Within DFT (r2SCAN), an O atom (bonded to 2 Ga and 1 Zn; 3.31 Å from the defect) at an O vacancy holding two H (charge +2; as one H on metal and a hydroxyl; the missing O was bonded to 2 Ga and 1 Zn; nearest metals Ga at 1.9 Å, Ga at 2.2 Å, Zn at 2.6 Å, Ga at 3.0 Å and Ga at 3.6 Å) in amorphous oxide with a metal composition of In:Ga:Zn = 1:4:1 (remark: not checked against measurements; a learned potential made the glass; without the cell's charged background, about 0.2 eV higher per unit of positive charge; with the core hole its sign may differ) is found to have a ΔEB(O 1s, initial state) with respect to the pristine-film O average of 0.56 eV and a ΔEB(O 1s, initial state) with respect to the same site in the defect-free cell of 0.07 eV.

Within DFT (r2SCAN), an O atom (bonded to 4 In; 3.46 Å from the defect) at an O vacancy (charge +2; the missing O was bonded to 2 In and 1 Zn; nearest metals Zn at 1.9 Å, In at 2.2 Å, In at 2.3 Å, In at 3.2 Å and In at 3.5 Å) in amorphous oxide with a metal composition of In:Ga:Zn = 10:1:1 (remark: not checked against measurements; a learned potential made the glass; without the cell's charged background, about 0.2 eV higher per unit of positive charge; with the core hole its sign may differ) is found to have a ΔEB(O 1s, initial state) with respect to the pristine-film O average of 0.13 eV and a ΔEB(O 1s, initial state) with respect to the same site in the defect-free cell of 0.32 eV.

An O atom (bonded to 2 In and 2 Zn; 3.01 Å from the defect) at an O vacancy holding two H (charge 0; as two H on metals; the missing O was bonded to 2 In and 2 Zn; nearest metals In at 2.1 Å, Zn at 2.2 Å, Zn at 2.4 Å, In at 2.8 Å and Zn at 3.0 Å) in amorphous In-Zn oxide (In:Zn = 1:2) was studied in DFT (r2SCAN) (remark: not checked against measurements; a learned potential made the glass; includes a lasting rearrangement of the glass; with the core hole its sign may differ), where its ΔEB(O 1s, initial state) with respect to the pristine-film O average equals 0.13 eV and its ΔEB(O 1s, initial state) with respect to the same site in the defect-free cell equals -0.07 eV.

An O atom (bonded to 4 In; 3.92 Å from the defect) (the higher in shift of 2 such) at two interstitial H from a split H2 (charge 0; as one H on metal and a hydroxyl; the metals nearest to either H are In at 1.8 Å, In at 2.6 Å, In at 2.6 Å, In at 2.6 Å and In at 2.7 Å) in amorphous oxide with a metal composition of In:Ga:Zn = 4:1:1 was studied in DFT (r2SCAN) (remark: not checked against measurements; a learned potential made the glass; with the core hole its sign may differ), where its ΔEB(O 1s, initial state) with respect to the pristine-film O average equals 0.23 eV and its ΔEB(O 1s, initial state) with respect to the same site in the defect-free cell equals -0.02 eV.